Computed values

Compound; Symmetry; System; Theory; Remark; Formation energy [eV]
Ga2In2BAs5; #8; neutral point defect In_{As} (site 1 of 5), supercell size: 50 atoms, reference: pure elements; HSE06; doubtful: it includes the strain energy of another functional's geometry; 1.9
Ac2PH2Br; #164; neutral point defect O_{i}, supercell size: 24 atoms, reference: pure elements; MS1; doubtful: it includes the strain energy of another functional's geometry; -3.5
Al3AgSc4; #47; neutral point defect Ag_{Al} (site 1 of 2), supercell size: 32 atoms, reference: pure elements; MACE-MPA-0 (machine-learned potential); -; 0.3
MgY3Sc3Se8; R-3m; neutral C interstitial, 30-atom cell, from the pure elements; r²SCAN; -; 2.7
Hg2CdS3; #8; neutral point defect Hg_{S} (next to 1 Cd and 3 Hg), supercell size: 30 atoms, reference: pure elements; HSE06; doubtful: it includes the strain energy of another functional's geometry; 3.3
AgBSe2; -; neutral Se vacancy (4-fold site) in a sheet, 32-atom cell, from the pure elements; HSE06; doubtful: it includes the strain energy of another functional's geometry; 2.1
Cu2Sc3CsTe6; #12; neutral point defect V_{Cu}, supercell size: 36 atoms, reference: pure elements; PBEsol; -; 0.3
ZnPt2IrSc4; #166; neutral point defect Sc_{Pt}, supercell size: 32 atoms, reference: pure elements; vdW-DF3-opt2; doubtful: it includes the strain energy of another functional's geometry; 3.1
AlCu2Ti; #99; neutral point defect V_{Al} (site 2 of 3), supercell size: 48 atoms, reference: pure elements; SOGGA; doubtful: it includes the strain energy of another functional's geometry; 0.8
Pt2FeTa; #123; neutral point defect V_{Ta}, supercell size: 32 atoms, reference: pure elements; r²SCAN; -; 1.0
Al3Pt4MgCa2; #115; neutral point defect V_{Ca}, supercell size: 40 atoms, reference: pure elements; LDA; doubtful: it includes the strain energy of another functional's geometry; 3.4
Bi2KSbO6; #146; neutral point defect V_{Bi} (site 1 of 2), supercell size: 40 atoms, reference: pure elements; PBEsol; -; 4.9
Ga7P2As2Sb3; #8; neutral point defect Ga_{Sb} (site 2 of 3), supercell size: 28 atoms, reference: pure elements; PBEsol; doubtful: it relaxed to a cell whose proportions differ from the given one's by over 8%; 0.9
WTaTi3C5; #160; neutral point defect V_{C} (site 4 of 5), supercell size: 40 atoms, reference: pure elements; PET-OMat-S (machine-learned potential); -; -0.1
NbMoN2; P-6m2; neutral N vacancy, 36-atom cell, from the pure elements; r²SCAN; -; 1.9
Mg4La2PtAg; Amm2; neutral Mg vacancy (next to 2 Ag, 5 La, 4 Mg and 1 Pt), 32-atom cell, from the pure elements; HSE06; doubtful: it includes the strain energy of another functional's geometry; 1.5
PtCrMo2N; #123; neutral point defect V_{Cr}, supercell size: 30 atoms, reference: pure elements; PBEsol; -; 1.1
Al2Ga2AsSb3; #6; neutral point defect Sb_{As} (next to 1 Al and 3 Ga), supercell size: 32 atoms, reference: pure elements; r²SCAN+SOC; doubtful: it includes the strain energy of another functional's geometry; 0.4
ZrSc6Se8; #139; neutral point defect V_{Se} (6-fold site), supercell size: 30 atoms, reference: pure elements; HSE06; doubtful: it includes the strain energy of another functional's geometry; 3.9
AlHf3N2; #194; neutral point defect Al_{Hf} (6-fold site), supercell size: 48 atoms, reference: pure elements; HSE06; doubtful: it includes the strain energy of another functional's geometry; 2.6
PtNiAl2; I-4m2; neutral Al-on-Pt antisite, 36-atom cell, from the pure elements; OFR2; doubtful: it includes the strain energy of another functional's geometry; 1.6
Ga5Ba5Si; #187; neutral point defect Si_{Ga} (4-fold site), supercell size: 33 atoms, reference: pure elements; r²SCAN; -; 0.3
Ge8S3Se5; #1; neutral point defect V_{S} (site 1 of 2), supercell size: 32 atoms, reference: pure elements; PET-OMat-S (machine-learned potential); doubtful: it includes the strain energy of another functional's geometry; 2.0
Cu2Sr2SSeF2; #99; neutral point defect S_{Cu}, supercell size: 32 atoms, reference: pure elements; PBEsol; -; 1.7